First-principles data

According to PET-OMat-S (machine-learned potential), Li substituting for Cu (next to 2 Al, 6 Cu, 2 Nb and 2 Ta) in TaNbCu3Al3 [P4mm] (1 in 12) has a substitution energy E_sub of 0.45 eV.
According to DFT-r2SCAN, Ti substituting for Zr (14-fold site) in Zr5Al2Sn [Fmmm] (1 in 20) has a substitution energy E_sub of 0.26 eV.
At the r2SCAN+rVV10 level, substitutional calcium on the copper site in wurtzite-stannite Cu2CdSiS4 (1/8 substitution) shows a substitution energy E_sub of -1.15 eV.
According to DFT-PBEsol, substitutional cobalt on the copper site in orthorhombic NaCuZrS3 [Cmcm] (1/6 substitution) has a substitution energy E_sub of 0.45 eV.
According to PET-OMat-S (machine-learned potential), substitutional niobium on the tantalum site (next to 12 Cr, 3 Hf and 1 Ta) in trigonal HfTa2Cr8Al [P3m1] (1/6 substitution) has a substitution energy E_sub of 0.21 eV.
According to DFT-r2SCAN, substitutional iridium on the magnesium site in tetragonal magnesium dicarbide [P42/mnm] (1/16 substitution) has a substitution energy E_sub of 2.69 eV.
According to DFT-PBEsol, Ir substituting for In in In2S3 [R-3c] (1 in 12) has a substitution energy E_sub of 0.66 eV.
According to DFT-PBEsol, substitutional strontium on the lanthanum site (18-fold site) in tetragonal La2CoPd3Ge4 [P4mm] (1/8 substitution) has a substitution energy E_sub of 1.03 eV.
At the PET-OMat-S (machine-learned potential) level, substitutional ruthenium on the iridium site in tetragonal Ba3Ir4Ge4 [I-42m] (1/12 substitution) shows a substitution energy E_sub of 0.42 eV.
At the MS-PBEl level, substitutional manganese on the magnesium site in anti-bixbyite trimagnesium dinitride (1/24 substitution) (remark: doubtful: it includes the strain energy of another functional's geometry) shows a substitution energy E_sub of 1.07 eV.
According to DFT-r2SCAN, Fe substituting for Cu in stannite Cu2ZnGeSe4 [I-42m] (1 in 8) has a substitution energy E_sub of 0.53 eV.
According to optB88-vdW, P substituting for O (next to 4 La) in La2Zr2O7 [Fd-3m] (1 in 28) (remark: doubtful: it includes the strain energy of another functional's geometry) has a substitution energy E_sub of 10.20 eV.
According to r2SCAN+rVV10, substitutional iron on the tantalum site in a sheet of HfTaS3Se (1/6 substitution) (remark: doubtful: it includes the strain energy of another functional's geometry) has a substitution energy E_sub of 2.12 eV.
According to SevenNet-0 (machine-learned potential), substitutional palladium on the nickel site (next to 4 Al, 4 Ni, 2 Ru and 4 Ti) in tetragonal Ti2Ru3Ni2Al3 [P4mm] (1/8 substitution) has a substitution energy E_sub of -0.25 eV.
At the MACE-MPA-0 (machine-learned potential) level, Ge substituting for C (next to 2 Hf and 4 Ti) in Ti3Hf2C2N3 [C2] (1 in 10) shows a substitution energy E_sub of 3.95 eV.
At the DFT-PBEsol level, substitutional hafnium on the titanium site in cubic Ti3AuC [Pm-3m] (1/21 substitution) shows a substitution energy E_sub of 0.22 eV.
At the DFT-HSE06 level, substitutional cadmium on the silver site (site 2 of 2) in hexagonal MgAg6Bi [P-6m2] (1/18 substitution) shows a substitution energy E_sub of -0.08 eV.
According to DFT-r2SCAN, substitutional copper on the iron site in tetragonal Hf2Fe2Zn [P4/mbm] (1/12 substitution) (remark: doubtful: it includes the strain energy of another functional's geometry) has a substitution energy E_sub of -0.21 eV.
According to DFT-r2SCAN, substitutional manganese on the hafnium site in cubic Hf3VC4 [Pm-3m] (1/12 substitution) has a substitution energy E_sub of 2.88 eV.
At the DFT-r2SCAN level, substitutional ruthenium on the cobalt site in rhombohedral Hf2MnCo3 [R-3m] (1/12 substitution) shows a substitution energy E_sub of -0.27 eV.
According to r2SCAN+rVV10, substitutional iodine on the tellurium site (next to 3 W) in orthorhombic WMoSe2Te2 [Pmm2] (1/8 substitution) has a substitution energy E_sub of 0.92 eV.
At the DFT-HSE06 level, substitutional zirconium on the tantalum site in hexagonal TaMnGe [P-62m] (1/9 substitution) (remark: doubtful: it includes the strain energy of another functional's geometry) shows a substitution energy E_sub of -1.47 eV.
According to DFT-r2SCAN, substitutional tin on the antimony site in orthorhombic In2Ga2As3Sb [Fmm2] (1/4 substitution) has a substitution energy E_sub of 1.09 eV.
At the DFT-PBEsol level, a substitutional rhenium dopant in fcc palladium (1/27 substitution) shows a substitution energy E_sub of -0.22 eV.
According to DFT-PBEsol, substitutional barium on the potassium site (site 2 of 3) in monoclinic RbK3Au2P2 [Pm] (1/12 substitution) (remark: doubtful) has a substitution energy E_sub of -0.20 eV.
At the DFT-HSE06 level, substitutional antimony on the tantalum site (site 1 of 3) in hexagonal Ta2S3 [P6322] (1/24 substitution) (remark: doubtful: it includes the strain energy of another functional's geometry) shows a substitution energy E_sub of 4.39 eV.
According to SevenNet-l3i5 (machine-learned potential), substitutional phosphorus on the sulfur site (site 2 of 2) in monoclinic Sc6Se2S3 [C2/m] (1/9 substitution) has a substitution energy E_sub of 0.47 eV.
At the MS-B86bl level, substitutional bismuth on the tungsten site (15-fold site) in monoclinic pentatungsten trisilicide [C2/c] (1/20 substitution) (remark: doubtful: it includes the strain energy of another functional's geometry) shows a substitution energy E_sub of 4.43 eV.
According to SevenNet-0 (machine-learned potential), S substituting for Se (next to 1 Mg and 3 Sc) in MgYSc4Se8 [R3m] (1 in 16) has a substitution energy E_sub of -0.32 eV.
According to DFT-HSE06, substitutional iodine on the selenium site (site 4 of 6) in monoclinic Sn2Ge2Se3Te [Pm] (1/12 substitution) (remark: doubtful: it includes the strain energy of another functional's geometry) has a substitution energy E_sub of 1.07 eV.
According to DFT-r2SCAN, substitutional copper on the magnesium site in tetragonal magnesium ditantalate [P42/mnm] (1/4 substitution) has a substitution energy E_sub of 5.29 eV.
According to DFT-HSE06, substitutional zinc on the vanadium site in orthorhombic indium orthovanadate [Cmcm] (1/6 substitution) has a substitution energy E_sub of 10.43 eV.